Within r2SCAN, Ca₂Pd₂Si (space group Fdd2, #43) is found to have a mean Ca Bader volume of 14.5 Å3, a mean Pd Bader volume of 26.5 Å3 and a mean Si Bader volume of 23.1 Å3.
LiCrV(PO4)2(OH)2 (space group P1) was studied in r²SCAN+U, where its mean Li Bader volume equals 3.1 Å3, its mean Cr Bader volume equals 7.5 Å3, its mean V Bader volume equals 6.9 Å3, its mean H Bader volume equals 1.9 Å3, its mean P Bader volume equals 2.7 Å3 and its mean O Bader volume equals 14.6 Å3.
Within r2SCAN, La₂NiRh₃Ga₄ (space group P4̄m2, #115) is found to have a mean La Bader volume of 21.2 Å3, a mean Ni Bader volume of 15.6 Å3, a mean Rh Bader volume of 21.8 Å3 and a mean Ga Bader volume of 15.4 Å3.
Within r²SCAN+rVV10, SrBiF₆ (space group R3̄m, #166) is found to have a mean Sr Bader volume of 17.2 Å3, a mean Bi Bader volume of 14.9 Å3 and a mean F Bader volume of 14.2 Å3.
Within r2SCAN, Y₄Mn₇Ge₆ (space group Im3̄m, #229) is found to have a mean Y Bader volume of 15.3 Å3, a mean Mn Bader volume of 15.5 Å3 and a mean Ge Bader volume of 23.4 Å3.
Within r2SCAN, Y3Zr3NiTe2 (space group P-62m) is found to have a mean Y Bader volume of 17.6 Å3, a mean Zr Bader volume of 22.7 Å3, a mean Ni Bader volume of 24.9 Å3 and a mean Te Bader volume of 35.8 Å3.
Within r²SCAN+rVV10, Tl2UO2S2 (space group C2/m) is found to have a mean Tl Bader volume of 28.5 Å3, a mean U Bader volume of 16.4 Å3, a mean O Bader volume of 14.9 Å3 and a mean S Bader volume of 28.9 Å3.
Ir2HfGa (space group P4/mmm) was studied in r2SCAN, where its mean Ir Bader volume equals 19.7 Å3, its mean Hf Bader volume equals 11.3 Å3 and its mean Ga Bader volume equals 11.7 Å3.
Within r2SCAN, Sc₄NiZn (space group F4̄3m, #216) is found to have a mean Sc Bader volume of 14.5 Å3, a mean Ni Bader volume of 29.2 Å3 and a mean Zn Bader volume of 27.1 Å3.
Within r2SCAN, Ac2SiO4(CO3) (space group P-1) is found to have a mean Ac Bader volume of 21.0 Å3, a mean Si Bader volume of 2.9 Å3, a mean C Bader volume of 3.0 Å3 and a mean O Bader volume of 15.0 Å3.
Sc2Pd2Bi (space group P4/mbm) was studied in r2SCAN, where its mean Sc Bader volume equals 11.3 Å3, its mean Pd Bader volume equals 23.6 Å3 and its mean Bi Bader volume equals 29.1 Å3.
Within r²SCAN+U, Rb₄NaPu₃O₈ (space group C2/m, #12) is found to have a mean Rb Bader volume of 23.9 Å3, a mean Na Bader volume of 8.8 Å3, a mean Pu Bader volume of 17.5 Å3 and a mean O Bader volume of 16.1 Å3.
Within r²SCAN+rVV10, Mg₂Al₂Te₅ (space group P3̄m1, #164) is found to have a mean Mg Bader volume of 6.6 Å3, a mean Al Bader volume of 9.0 Å3 and a mean Te Bader volume of 47.5 Å3.
Within r²SCAN+rVV10, AuSn2Se4 (space group Cc) is found to have a mean Au Bader volume of 25.1 Å3, a mean Sn Bader volume of 18.9 Å3 and a mean Se Bader volume of 29.0 Å3.
Within r2SCAN, BaCa3Pd (space group Cm) is found to have a mean Ba Bader volume of 45.6 Å3, a mean Ca Bader volume of 29.8 Å3 and a mean Pd Bader volume of 65.1 Å3.
TaNb14Al (space group P4/mmm) was studied in r2SCAN, where its mean Ta Bader volume equals 18.9 Å3, its mean Nb Bader volume equals 17.9 Å3 and its mean Al Bader volume equals 17.1 Å3.